First-principles data

α-quartz SiO2(0001) with 9.7 geminal silanols per nm², reaction O-H* + WF6 → O-WF5* + HF (first ligand exchange), A_cell = 1.44 nm² by transition-state theory on HSE06-D3(BJ)//r2SCAN+rVV10 (remark: r2SCAN+rVV10 missed its lab check on barriers; a lower path may exist) => log10 reaction rate (s⁻¹ per free site, from the gas, 1 Torr, 100 °C) -7.3, log10 reaction rate (s⁻¹ per free site, from the gas, 1 Torr, 200 °C) -5.7, log10 reaction rate (s⁻¹ per free site, from the gas, 1 Torr, 300 °C) -4.6, log10 reaction rate (s⁻¹ per free site, from the gas, 1 Torr, 400 °C) -3.9, log10(k/s⁻¹) from the adsorbed state at 100 °C -0.3, log10(k/s⁻¹) from the adsorbed state at 200 °C 2.0